Simulation summary

Calculations on a (110)-oriented monoclinic Ge3 Si1 surface in C2/m (slab thickness 3.8 Å, H-passivated) with PBEsol yield a surface formation energy with respect to the bulk and H₂ molecules of 0.342 J/m². Calculations on a (100)-oriented tetragonal In1 N5 Sc4 surface in I4/m (3.6 Å slab) with PET-OMAD-S (machine-learned potential) yield a γ_surf of 1.51 J/m². With SevenNet-l3i5 (machine-learned potential), we obtain for hexagonal Ni3 Si1 W2 in P6₃/mmc a heat of formation of -0.32 eV/atom. With PBE+D3(BJ), we obtain for a neutral Te-on-Sb antisite (site 3 of 6) in Sb2STe2 in P1 (30-atom cell) a calculated HOMO-LUMO energy gap ΔEHL of 0.000 eV. With PBE+D3, we obtain for trigonal In6 S1 Se2 Te3 in P3m1 a calculated HOMO-LUMO energy gap ΔEHL of 0.104 eV. With LDA, we obtain for the neutral S_Sn defect in trigonal S2 Se2 Sn1 Ti1 in P3m1 (24-atom supercell) a calculated HOMO-LUMO energy gap ΔEHL of 0.089 eV. Calculations on a (110)-oriented tetragonal Mo2 W1 surface in I4/mmm (11.1 Å slab) with LDA (remark: doubtful: it includes the strain energy of another functional's geometry) yield a γ_surf of 3.37 J/m². With PBEsol, we obtain for a (0001)-oriented α-quartz-type beryllium difluoride surface (12.2 Å slab) a CBM depth below vacuum of 2.70 eV. Calculations on cubic C1 Ge3 Si4 in P4̄3m with GFN1-xTB (tight binding) yield a bulk modulus K of 100 GPa. With PBE, we obtain for the Sn_P defect (4-fold site) in orthorhombic molybdenum diphosphide in Cmc2₁ (1/24 substitution) a DOS within ~0.4 eV of EF of 0.228 states/eV per atom. With HSE06@PBE, we obtain for a (112̄0)-oriented trigonal Ga1 In2 P3 surface in P3m1 (8.1 Å slab) a calculated Eg^dir of 2.170 eV. Calculations on the (110) surface of NaH in Fm-3m (6.8 Å film) with r2SCAN yield an extent of the slab's atomic coordinates along the surface normal of 4.931 angstrom and a minimum interatomic distance of 2.278 angstrom. Calculations on the neutral V_N defect (site 1 of 5) in orthorhombic Al1 In2 N5 Sc2 in Imm2 (30-atom supercell, elemental reference states) with PBEsol yield a ΔEf of 2.03 eV. Calculations on the (110) surface of CoTi in Pm-3m (12.5 Å film) with PBEsol (remark: doubtful) yield a work function φ of 4.17 eV. Calculations on a (001)-oriented B20 PtAl surface (4.9 Å slab) with PBE yield a work function φ of 4.69 eV. Calculations on monoclinic Mo1 S1 Te1 in Cm with PBE+D3(BJ) yield a mean interlayer distance of 6.625 angstrom. With PBEsol, we obtain for GaScAl2O6 in R3 a volumetric mass density of 4.583 g/cm³, a nearest-neighbor distance averaged over all atoms of 1.912 angstrom, a lattice parameter along the a axis of 4.987 angstrom, a cell parameter along the c axis of 13.35 angstrom, an Al–neighbour distance averaged over the 6 closest atoms of 1.938 angstrom and a Sc–neighbour distance averaged over the 6 closest atoms of 2.101 angstrom. With LDA, we obtain for GaCl3 in C2/m a heat of formation of -1.41 eV/atom. In experiments on GaCl3 (phase not stated), the formation enthalpy is -524.7 kJ/mol (298 K). Calculations on a (010)-oriented orthorhombic Hf1 N2 Ti3 surface in Amm2 (3.5 Å slab) with PET-OMAD-S (machine-learned potential) yield a γ_surf of 2.15 J/m². With AM05, we obtain for tetragonal Ge1 O8 Si1 Zr2 in I4̄ a heat of formation of -2.83 eV/atom. With r2SCAN, we obtain for a (100)-oriented orthorhombic Al4 Ga1 Sb5 surface in Imm2 (6.5 Å slab) a valence band maximum below the vacuum level of 5.08 eV. Calculations on a (112̄0)-oriented rhombohedral Al1 In1 P1 Sb1 surface in R3m (8.4 Å slab) with PET-OMAD-S (machine-learned potential) yield a γ_surf of 0.42 J/m². With MACE-MPA-0 (machine-learned potential), we obtain for a (001)-oriented monoclinic aluminium orthophosphate surface in P2₁ (4.5 Å slab) a γ_surf of 0.46 J/m². With r2SCAN, we obtain for a (101)-oriented tetragonal Rh1 Zr2 surface in I4/mcm (4.2 Å slab) a work function φ of 3.61 eV.